At the PBE level, Bi substituting for Sn in dolomite-type SrB2SnO6 [R-3] (1 in 4) shows an energy of substitution of 2.5 eV. At the SevenNet-0 (machine-learned potential) level, substitutional O on the N site (O_N) in lithium nitride hydride (Li4NH) [C2/c, No. 15] (1 out of 4) shows an energy of substitution of -3.7 eV.